| compound | symmetry | system | functional | remark | result |
|---|---|---|---|---|---|
| monoclinic ZrO2 | - | S on the O site (SO), charge -1, spin 1/2, on the O site with 3 Zr at a mean 2.09 Å, about C1 symmetry, nucleus: S with 4 Zr at 2.39 to 3.07 Å and 2 O at 2.69 to 2.72 Å, part of the defect, 2.42 Å from the atom with the most spin | PBEsol on HSE06 geometries | - | quadrupole coupling eQVzz/h of ³³S -7.48 MHz; net spin on the atom (in its Voronoi cell) 0.013 electrons |
| HfZrO4 | Pc | Al on Hf's site next to Ta on Hf's site, an ordered alloy, in its lowest form at each charge | hybrid DFT (HSE06) | the supercell may bias an open shell's anisotropy; it may have changed its form; not checked against measurements | change in formation energy at -2% biaxial strain in the (001) plane (charge -1, Fermi level at the valence band top) -234 meV |
| non-crystalline Ga-Zn oxide of metal composition Ga:Zn = 1:2 | - | O atom (neighbours Zn at 1.82 Å (which has 3 O), Zn at 1.93 Å (4 O), Zn at 1.95 Å (5 O); 3.61 Å from the defect) at an O vacancy (charge +2; the missing O was bonded to 2 Ga and 2 Zn; nearest metals Zn at 2.1 Å, Ga at 2.5 Å, Ga at 2.6 Å, Ga at 2.6 Å and Zn at 2.7 Å), spectral broadening 1 eV, measured ZnO peak used as the energy calibration standard | r²SCAN with a full core hole | such values missed their lab check; a learned potential made the glass | onset of the O K-edge absorption (where the cross-section reaches 0.25 Mb) 531.44 eV; centroid of the O K-edge absorption (over 528 to 548 eV) 538.68 eV; peak energy of the O K-edge absorption (1st of 3 peaks) 533.3 eV; peak energy of the O K-edge absorption (2nd of 3 peaks) 536.6 eV; peak energy of the O K-edge absorption (3rd of 3 peaks) 546.9 eV |
| amorphous SiO2 with 4.1 OH per nm² | - | reaction O-H* + O-Zr(NEt2)3* → (O)2Zr(NEt2)2* + HNEt2 (later ligand exchange; following O-H* + Zr(NEt2)4 → O-Zr(NEt2)3* + HNEt2; the grafted Zr is bonded to one O of the surface), 1.45 nm² cell | r²SCAN+rVV10 | one patch of a glass that a learned potential made | computed gap of the thin slab with its surface states (before the step) 3.85 eV; computed gap of the thin slab with its surface states (at the transition state) 3.93 eV |
| gas-phase abstraction Rh(MeCp)(chd) + NH2 → Rh(cyclo[CH2CHCHCHCHCH])(MeCp) + NH3 | - | chd: 1,3-cyclohexadiene | r²SCAN-D4//ωB97X-D3(BJ) | the same calculation in ωB97M-V missed its lab check on transition metals' reaction enthalpies | reaction enthalpy at 298 K -95.7 kJ/mol |
| AlN | - | Hf–S defect pair (HfAl–SN), charge 0, spin 1, about C3v symmetry, nucleus: Al with 4 N at 1.84 to 1.91 Å, 3.2 Å from the atom with the most spin, mean of 6 alike | PBEsol on HSE06 geometries | - | net spin on the atom (in its Voronoi cell) 0.033 electrons |
| β-Ga2O3 | C2/m, #12 | Li–Ti defect pair (LiGa–TiGa), charge 0, spin 1/2, on the Ga site with 4 O at a mean 1.84 Å and the Ga site with 6 O at a mean 2.00 Å, about C1 symmetry, nucleus: Ga with 6 O at 1.92 to 2.08 Å, 2.01 Å from the atom with the most spin | DD-PBE0 on HSE06 geometries | - | net spin on the atom (in its Voronoi cell) -0.006 electrons |
| first transition state in the aqueous oxidation of the Si-Si bond of Si(OH)-Si at a corner of a ten-atom cage cut from silicon and capped with H, as on a (111) face (a cluster model of silicon) by H2O2 with NH3 | - | 3 further explicit waters, etchant at 1 mol/L, its parts already together, multistep oxidation; at this point: Si-O forms | ωB97M-V/SMD//B3LYP-D4 | - | Si-Si Wiberg bond order (bond to the leaving group) 0.88; intrinsic atomic orbital charge on the central Si 0.63 e; intrinsic atomic orbital charge on the leaving Si 0.14 e; Si-O Wiberg bond order (forming bond) 0.14 |
| H_i near the a-HfO2/a-In2O3 interface | - | within amorphous In2O3, 3.2 Å off interface 1, attached to 1 O in charge state q = +1, to 1 In in charge state q = -1 | HISS | one site in one model; a metastable level in HSE06; includes a wider rearrangement of the stack; not converged with the cell's size; the same calculation in HSE06 missed its lab check | transition level above valence band of amorphous In2O3 (0/-1) 0.79 eV |
| zincblende Ge0.5Si0.5 | - | Rh on the Si site (RhSi), ordered model, charge q = 0, spin moment 1 μB | r²SCAN + T-matrix | not checked against measurements; leaves out scattering by the defect's spin or reorientation; rough, as its electronic state depends on the k-points; the real, disordered material conducts heat much less well | lowest resonant phonon-scattering frequency (sharp or broad, from the scattering phase shifts) 1.5 THz |
| reaction NiCp(NO)* → Ni(Cp)* + NO* on Si-terminated NiSi2(111) precovered with 15.6 Si per nm² | - | cell cross-section 1.15 nm^2 | r²SCAN+rVV10//rev-vdW-DF2 | this method puts whole depositions too far uphill; the surface itself rearranges | reaction energy (each species adsorbed separately) -0.13 eV |
| amorphous GeSe | - | reaction Ge-Ge + NH3 → Ge-NH2 + H-Ge of one molecule with one Ge-Ge bond, at one 2.6 Å bond picked as typical, with the attacked Ge bonded to 3 Se and 1 Ge, and the leaving Ge to 2 Se and 1 Ge at angles of 94° and 103° to the bond | transition-state theory on r²SCAN+rVV10 | not checked against measurements; a learned potential made the glass; other bonds change too; may be several orders of magnitude too high; the attacked bond doesn't fully break; no tunnelling or back reaction | log10 of the rate per bond in s⁻¹ (in equilibrium with the gas at 1 bar, 25 °C) -32.2 |
| bare RuAl(110) | - | ordered monolayer of the alcohol C10H5F17O (R-OH → RO* + ½ H2, R = 1H,1H,2H,2H-perfluorodecyl), 2.28 molecules per nm², 2 per cell | rev-vdW-DF2 | this kind of calculation missed its lab check; r2SCAN+rVV10's magnetism here may be an artefact; such changes were mostly too negative | change in work function on coating -0.80 eV |
| W | Im-3m | Sb on W's site | RPBE on r²SCAN geometries | not checked against measurements | solution energy (against bulk Sb) 2.13 eV |
| bare (110)-oriented tantalum surface | - | intact adsorbed hexafluoroacetylacetone (enol), coverage 0.81 × 10¹⁴ cm⁻² | r²SCAN on r²SCAN+rVV10 geometries | - | work function with the adsorbate 4.78 eV |
| free-standing (011) slab of nonpolar orthorhombic (Pbcn) HfO2 with 8 cation layers | - | H2O adsorbed on both surfaces at 2 per 38 Å² each, indexed to lattice parameters 4.9, 5.7 and 5.2 Å | r²SCAN+rVV10 | the same calculation in HSE06 missed its lab check; sensitive to the arrangement of H; the k-mesh can miss a band edge | ionisation energy (from the bulk band edge, face with the higher vacuum level) 7.58 eV; ionisation energy (from the bulk band edge, face with the lower vacuum level) 7.55 eV |